Computed values

Within r²SCAN-D4/SMD//B3LYP-D4, H3O⁺-assisted cleavage of the In–O bond by HF in water for the InCl2(H2O)-OIn(OH)2(H2O) cluster model of In2O3 (pathway via initial coordination of the entering group to the metal, an alternative to the lowest one located, 3 additional explicit waters, preassembled etchant at 1 mol/L) (remark: this method missed its lab check; rough, as a constrained structure stands in for a saddle; a structure keeps a stray imaginary mode; the metal has fewer neighbors than in many solids, so may react far more easily than its film; the metal may hold too few waters; ωB97M-V's barriers on metals are below measured ones; forms with a further bridge, which can be much lower, were left out) is found to have an overall free-energy barrier ΔG‡ (25 °C, largest climb from the reactants or any earlier minimum) of 51.0 kJ mol⁻¹.
Within LC-ωPBE-D3(BJ)/SMD//B3LYP-D4, Si-N bond breaking by H2PO4⁻ (aqueous, SiO_xN_y cluster model Si(OSiH3)2(NH2)-NHSiH3) (3 additional explicit water molecules, 1 M etchant, associative mechanism) (remark: this method missed its lab check; probably overstates the barrier, as another protonated group would leave first; ωB97M-V's Si-N barriers are far below those from measured etch rates) is found to have an overall free-energy barrier ΔG‡ (25 °C, largest climb from the reactants or any earlier minimum) of 47.7 kJ mol⁻¹ and a decadic logarithm of the Eyring–Polanyi rate per bond in s⁻¹ at 25 °C with etchant at 1 mol dm⁻³ of 4.4.
Within ωB97M-V/SMD//B3LYP-D4, the reaction SiF3-SiH2PH2 + HF2⁻ in water that cleaves the Si-Si bond (cluster model of P-doped silicon) (3 additional explicit water molecules, 1 M etchant, associative mechanism) (remark: this method missed its lab check) is found to have an overall free-energy barrier ΔG‡ (25 °C, largest climb from the reactants or any earlier minimum) of 54.8 kJ mol⁻¹, a decadic logarithm of the Eyring–Polanyi rate per bond in s⁻¹ at 25 °C with etchant at 1 mol dm⁻³ of 3.2 and a log_10 of the second-order transition-state theory rate constant per bond in M⁻¹ s⁻¹ (25 °C, dilute limit) of 6.3.
Within ωB97M-V/C-PCM//B3LYP-D4, OH⁻-induced Si–Si cleavage of Si(SiH3)(OH)2-SiH3 in water (cluster model for Si) (4 additional explicit water molecules, 1 M etchant, associative mechanism) (remark: this method missed its lab check) is found to have an overall free-energy barrier ΔG‡ (25 °C, largest climb from the reactants or any earlier minimum) of 50.1 kJ mol⁻¹ and a decadic logarithm of the Eyring–Polanyi rate per bond in s⁻¹ at 25 °C with etchant at 1 mol dm⁻³ of 4.0.
neutral Y–O bond hydrolysis in Y(OH)2(H2O)–OY(OH)2(H2O) (Y2O3 cluster model) in water (3 extra explicit H2O, pure water, hydrolysis reaction) was studied in ωB97M-V/SMD//B3LYP-D4 (remark: this method missed its lab check; the metal has fewer neighbors than in many solids, so may react far more easily than its film; the metal may hold too few waters; ωB97M-V's barriers on metals are below measured ones; forms with a further bridge, which can be much lower, were left out), where its overall free-energy barrier ΔG‡ (25 °C, largest climb from the reactants or any earlier minimum) equals 36.6 kJ mol⁻¹ and its per-bond log10 TST rate (rate in s⁻¹) in water alone at T = 25 °C equals 6.4.
the aqueous cleavage of the Ge-Si bond of Ge(SiH3)3-SiH3 (a cluster model of SiGe) by acid hydrolysis with H3O⁺ (3 further explicit waters, etchant at 1 mol/L, an alternative to the lowest path found, direct path with no adduct) was studied in PBE0-D3(BJ)/SMD//B3LYP-D4 (remark: this method missed its lab check; ωB97M-V's barriers for Ge and SiGe are far above those from measured etch rates), where its overall free-energy barrier ΔG‡ (25 °C, largest climb from the reactants or any earlier minimum) equals 209.4 kJ mol⁻¹.
Within r²SCAN-D4/SMD//B3LYP-D4, the aqueous cleavage of the Si-N bond of Si(OPO(OH)2)(OH)2-NHSiH3 (a cluster model of nitride in phosphoric acid) by HF with HCl (3 further explicit waters, etchant at 1 mol/L, its parts already together, associative path) (remark: this method missed its lab check; ωB97M-V's Si-N barriers are far below those from measured etch rates) is found to have an overall free-energy barrier ΔG‡ (25 °C, largest climb from the reactants or any earlier minimum) of 19.4 kJ mol⁻¹ and a log₁₀(k_TST/s⁻¹) per bond (25 °C, [preassociated etchant] = 1 M) of 9.4.
Within ωB97M-V/SMD//B3LYP-D4, Ge(OGeH3)2(OH)–OGeH3 + H3O⁺(aq) (Ge–O acid hydrolysis, GeO2 cluster model) (3 added explicit waters, c(etchant) = 1 mol/L, associative path instead of the lowest path located) (remark: this method missed its lab check; probably too high, as the hydronium must stay beside the bond) is found to have an overall free-energy barrier ΔG‡ (25 °C, largest climb from the reactants or any earlier minimum) of 49.1 kJ mol⁻¹.
Within LC-ωPBE-D3(BJ)/SMD//B3LYP-D4, Si-O bond breaking by HF(aq) in SiO2 modeled as a Si(OH)3-OSi(OH)3 cluster (etchant at 1 mol/L, no additional explicit waters, associative path) (remark: this method missed its lab check) is found to have an overall free-energy barrier ΔG‡ (25 °C, largest climb from the reactants or any earlier minimum) of 99.5 kJ mol⁻¹ and a decadic logarithm of the Eyring–Polanyi rate per bond in s⁻¹ at 25 °C with etchant at 1 mol dm⁻³ of -4.6.
Within ωB97M-V/C-PCM//B3LYP-D4, H3O⁺-promoted acid hydrolysis of the Si-F bond of the halogen-etched Si model cluster Si(SiH3)3-F in water (extra explicit waters: 4, etchant: 1 M, mechanism: direct (no adduct), path: alternative to the lowest found) (remark: this method missed its lab check; probably too high, as the hydronium must stay beside the bond) is found to have an overall free-energy barrier ΔG‡ (25 °C, largest climb from the reactants or any earlier minimum) of 81.5 kJ mol⁻¹.
Within DLPNO-CCSD(T)/CBS//B3LYP-D4 plus ωB97M-V/SMD solvation, Si–N bond cleavage by F⁻ in the silicon nitride cluster model Si(NH2)2(OH)-NHSiH3 in aqueous solution (etchant at 1 mol/L, no additional explicit waters, associative path) (remark: this method missed its lab check; with so few waters the barrier may be far off; ωB97M-V's Si-N barriers are far below those from measured etch rates) is found to have an overall free-energy barrier ΔG‡ (25 °C, largest climb from the reactants or any earlier minimum) of 71.7 kJ mol⁻¹ and a decadic logarithm of the Eyring–Polanyi rate per bond in s⁻¹ at 25 °C with etchant at 1 mol dm⁻³ of 0.2.
Within r²SCAN-D4/SMD//B3LYP-D4, the aqueous cleavage of the Si-O bond of Si(OH)3-OSi(CH3)3 (a cluster model of a silylated oxide or low-k film) by H3PO4 (3 further explicit waters, etchant at 1 mol/L, associative path) (remark: this method missed its lab check) is found to have an overall free-energy barrier ΔG‡ (25 °C, largest climb from the reactants or any earlier minimum) of 69.4 kJ mol⁻¹ and a decadic logarithm of the Eyring–Polanyi rate per bond in s⁻¹ at 25 °C with etchant at 1 mol dm⁻³ of 0.6.
germanium–germanium bond cleavage of GeH(GeH3)(OH)–GeH3 by acid hydrolysis with H3O⁺ in water, modelling germanium (extra explicit H2O: 3, etchant: 1 mol/L, pathway: direct, no adduct) was studied in LC-ωPBE-D3(BJ)/SMD//B3LYP-D4 (remark: this method missed its lab check; probably too high, as the hydronium must stay beside the bond; ωB97M-V's barriers for Ge and SiGe are far above those from measured etch rates), where its overall free-energy barrier ΔG‡ (25 °C, largest climb from the reactants or any earlier minimum) equals 184.0 kJ mol⁻¹ and its decadic logarithm of the Eyring–Polanyi rate per bond in s⁻¹ at 25 °C with etchant at 1 mol dm⁻³ equals -19.4.
Within ωB97M-V/SMD//B3LYP-D4, F⁻-mediated splitting of Sn(OH)3-OSn(OH)3 (SnO2 model cluster) at its Sn–O bond under aqueous conditions (explicit solvation by 6 extra H2O, etchant conc. 1 M, alternate mechanism to the lowest found, via initial addition of the new ligand to the metal) (remark: this method missed its lab check; rough, as a constrained structure stands in for a saddle; the metal has fewer neighbors than in many solids, so may react far more easily than its film; the metal may hold too few waters; ωB97M-V's barriers on metals are below measured ones; forms with a further bridge, which can be much lower, were left out) is found to have an overall free-energy barrier ΔG‡ (25 °C, largest climb from the reactants or any earlier minimum) of 52.7 kJ mol⁻¹.
Within ωB97M-V/SMD//B3LYP-D4, the aqueous cleavage of the Si-C bond of SiF3-CH2SiH3 (a cluster model of SiC or SiCO) by F⁻ with NH4⁺ (3 more waters included explicitly, 1 mol dm⁻³ etchant with its components already associated, proceeds associatively, not by the lowest path found) (remark: this method missed its lab check; rough, as a constrained structure stands in for a saddle) is found to have an overall free-energy barrier ΔG‡ (25 °C, largest climb from the reactants or any earlier minimum) of 137.8 kJ mol⁻¹.
Si–N bond cleavage by F⁻ in the silicon nitride cluster model SiF3-NHSiH3 in aqueous solution (6 additional explicit water molecules, 1 M etchant, associative mechanism) was studied in PBE0-D3(BJ)/SMD//B3LYP-D4 (remark: this method missed its lab check; another path, with a much lower barrier, may be taken instead; ωB97M-V's Si-N barriers are far below those from measured etch rates), where its overall free-energy barrier ΔG‡ (25 °C, largest climb from the reactants or any earlier minimum) equals 34.6 kJ mol⁻¹ and its decadic logarithm of the Eyring–Polanyi rate per bond in s⁻¹ at 25 °C with etchant at 1 mol dm⁻³ equals 6.7.
Within ωB97M-V/C-PCM//B3LYP-D4, the attack of aqueous F⁻, accompanied by NH4⁺, that breaks the Si–Si bond of the Si cluster model SiF3-SiH3 (1 M pre-complexed etchant, +3 explicit H2O, associative route) (remark: this method missed its lab check) is found to have an overall free-energy barrier ΔG‡ (25 °C, largest climb from the reactants or any earlier minimum) of 85.5 kJ mol⁻¹ and a log₁₀(k_TST/s⁻¹) per bond (25 °C, [preassociated etchant] = 1 M) of -2.2.
Within ωB97M-V/SMD//B3LYP-D4, Ge-Se bond breaking by HF(aq) in GeSe modeled as a GeH2(OH)-SeGeH3 cluster (3 additional explicit water molecules, 1 M etchant, associative mechanism) (remark: this method missed its lab check) is found to have an overall free-energy barrier ΔG‡ (25 °C, largest climb from the reactants or any earlier minimum) of 65.4 kJ mol⁻¹, a decadic logarithm of the Eyring–Polanyi rate per bond in s⁻¹ at 25 °C with etchant at 1 mol dm⁻³ of 1.3 and a log_10 of the second-order transition-state theory rate constant per bond in M⁻¹ s⁻¹ (25 °C, dilute limit) of 1.3.
Within r²SCAN-D4/SMD//B3LYP-D4, the aqueous SiF3-NHBH2 + OH⁻ reaction (Si–N cleavage, SiBN cluster model) (3 added explicit waters, c(etchant) = 1 mol/L, associative path instead of the lowest path located) (remark: this method missed its lab check; ωB97M-V's Si-N barriers are far below those from measured etch rates) is found to have an overall free-energy barrier ΔG‡ (25 °C, largest climb from the reactants or any earlier minimum) of 83.5 kJ mol⁻¹.
Si-Ge bond breaking by H2O, with assistance from NH3, in the water-solvated SiH2(OH)-GeH3 cluster model of SiGe (extra explicit waters: 3, etchant: 1 M, mechanism: direct (no adduct), path: alternative to the lowest found) was studied in PBE0-D3(BJ)/SMD//B3LYP-D4 (remark: this method missed its lab check; ωB97M-V's barriers for Ge and SiGe are far above those from measured etch rates), where its overall free-energy barrier ΔG‡ (25 °C, largest climb from the reactants or any earlier minimum) equals 44.7 kJ mol⁻¹.
Within PBE0-D3(BJ)/SMD//B3LYP-D4, the aqueous cleavage of the Ti-O bond of Ti(OH)3-OTi(OH)3 (a cluster model of TiO2) by H3PO4 (no further explicit waters, etchant at 1 mol/L, an alternative to the lowest path found, a path on which the metal first binds the new group) (remark: this method missed its lab check; the metal has fewer neighbors than in many solids, so may react far more easily than its film; the metal may hold too few waters; ωB97M-V's barriers on metals are below measured ones; forms with a further bridge, which can be much lower, were left out) is found to have an overall free-energy barrier ΔG‡ (25 °C, largest climb from the reactants or any earlier minimum) of 60.6 kJ mol⁻¹.
the aqueous oxidation of the Si-Si bond of SiF3-Si(SiH3)(GeH3)2 (a cluster model of SiGe) by HO2⁻ (3 further explicit waters, etchant at 1 mol/L, an alternative to the lowest path found, multistep oxidation) was studied in ωB97M-V/SMD//B3LYP-D4 (remark: this method missed its lab check; rough, as a constrained structure stands in for a saddle), where its overall free-energy barrier ΔG‡ (25 °C, largest climb from the reactants or any earlier minimum) equals 53.3 kJ mol⁻¹.
the aqueous cleavage of the Si-H bond of Si(SiH3)3-H (a cluster model of silicon) by HF (2 further explicit waters, etchant at 1 mol/L, an alternative to the lowest path found, direct path with no adduct) was studied in r²SCAN-D4/SMD//B3LYP-D4 (remark: this method missed its lab check), where its overall free-energy barrier ΔG‡ (25 °C, largest climb from the reactants or any earlier minimum) equals 136.9 kJ mol⁻¹.
Within ωB97M-V/C-PCM//B3LYP-D4, the aqueous TaO(OH)2-OTaO(OH)2 + HF2⁻ reaction (Ta–O cleavage, Ta2O5 cluster model) (6 additional explicit water molecules, 1 M etchant, pathway in which the metal first binds the incoming group) (remark: this method missed its lab check; rough, as its top isn't a saddle; the metal has fewer neighbors than in many solids, so may react far more easily than its film; the metal may hold too few waters; ωB97M-V's barriers on metals are below measured ones; forms with a further bridge, which can be much lower, were left out) is found to have an overall free-energy barrier ΔG‡ (25 °C, largest climb from the reactants or any earlier minimum) of 90.4 kJ mol⁻¹ and a decadic logarithm of the Eyring–Polanyi rate per bond in s⁻¹ at 25 °C with etchant at 1 mol dm⁻³ of -3.0.